compound  system  method  remark  result
TiSi2O6 glass  one CH4 molecule  r2SCAN+rVV10  not checked against measurements; a learned potential made the glass; in some cells counted from a lower form of the glass  solution energy E_sol at the lowest-energy site (gas-phase reference, negative = bound, median over 5 simulation cells) -0.33 eV; ZPE-corrected solution energy at the most stable site (relative to the free gas, negative if bound, median of 5 cells) -0.27 eV
normal-density amorphous SiO2 generated by bond switching  one HF molecule  r2SCAN on r2SCAN+rVV10 geometries  not checked against measurements; the glass is a bond-switching model  solution energy E_sol at the lowest-energy site (gas-phase reference, negative = bound, median over 5 simulation cells) -0.43 eV
Zr2Al2O7 glass  one H2 molecule  r2SCAN on r2SCAN+rVV10 geometries  not checked against measurements; a learned potential made the glass; for the intact gas, which may also react with the glass  solution energy E_sol at the lowest-energy site (gas-phase reference, negative = bound, median over 5 simulation cells) 0.25 eV
SnO2 glass  one Ne atom  PBE0-D3(BJ) on r2SCAN+rVV10 geometries  not checked against measurements; a learned potential made the glass  solution energy E_sol at the lowest-energy site (gas-phase reference, negative = bound, median over 5 simulation cells) 0.60 eV
Ga2O3 glass  one Ne atom  r2SCAN on r2SCAN+rVV10 geometries  not checked against measurements; a learned potential made the glass  solution energy E_sol at the lowest-energy site (gas-phase reference, negative = bound, median over 5 simulation cells) 0.26 eV
LaAlO3 glass  one Ar atom  r2SCAN on r2SCAN+rVV10 geometries  not checked against measurements; a learned potential made the glass; in some cells counted from a lower form of the glass, or a structure isn't fully relaxed  solution energy E_sol at the lowest-energy site (gas-phase reference, negative = bound, median over 5 simulation cells) 1.09 eV
GeSe glass  one N2 molecule  rev-vdW-DF2 on r2SCAN+rVV10 geometries  not checked against measurements; a learned potential made the glass  solution energy E_sol at the lowest-energy site (gas-phase reference, negative = bound, median over 5 simulation cells) 0.24 eV
amorphous Y2O3  one Ar atom  r2SCAN on r2SCAN+rVV10 geometries  not checked against measurements; a learned potential made the glass  solution energy E_sol at the lowest-energy site (gas-phase reference, negative = bound, median over 5 simulation cells) 1.37 eV
As2Se3 glass  one triplet O2 molecule  r2SCAN+rVV10  not checked against measurements; a learned potential made the glass; the search can miss sites where the gas takes an electron or reacts  solution energy E_sol at the lowest-energy site (gas-phase reference, negative = bound, median over 5 simulation cells) -0.18 eV; ZPE-corrected solution energy at the most stable site (relative to the free gas, negative if bound, median of 5 cells) -0.16 eV
OSG (SiCOH) with one methyl group per Si atom (modeled as Si22C22O33H66)  one Cl2 molecule  PBE0-D3(BJ) on r2SCAN+rVV10 geometries  not checked against measurements; the glass is a bond-switching model; for the intact gas, which may also react with the glass  solution energy E_sol at the lowest-energy site (gas-phase reference, negative = bound, median over 5 simulation cells) -0.33 eV
amorphous Sc2O3  one Ar atom  r2SCAN+rVV10  not checked against measurements; a learned potential made the glass  solution energy E_sol at the lowest-energy site (gas-phase reference, negative = bound, median over 5 simulation cells) 1.94 eV; ZPE-corrected solution energy at the most stable site (relative to the free gas, negative if bound, median of 5 cells) 1.97 eV
GeSe2 glass  one triplet O2 molecule  r2SCAN+rVV10  not checked against measurements; a learned potential made the glass; the search can miss sites where the gas takes an electron or reacts  solution energy E_sol at the lowest-energy site (gas-phase reference, negative = bound, median over 5 simulation cells) -0.25 eV; ZPE-corrected solution energy at the most stable site (relative to the free gas, negative if bound, median of 5 cells) -0.23 eV